Calculations on rhombohedral InAgSeTe (R3m) with r2SCAN yield an a of 4.483 angstrom, a cell length c of 21.58 angstrom, a calculated density of 5.693 g/cc, a mean nearest-neighbour distance of 2.717 angstrom, a shortest center-to-vertex distance in the Te coordination polyhedron of 2.691 angstrom and a maximum first-shell Te–neighbour separation r_max of 2.741 angstrom.
Calculations on trigonal HfSc2Ba3O9 (P-3m1) ((0001) biaxial strain, ε = +0.5%) with r2SCAN yield an a of 5.939 angstrom, a cell length c of 7.221 angstrom, a calculated density of 6.205 g/cc, a mean nearest-neighbour distance of 2.253 angstrom, a shortest center-to-vertex distance in the Sc coordination polyhedron of 2.099 angstrom and a maximum first-shell Sc–neighbour separation r_max of 2.116 angstrom.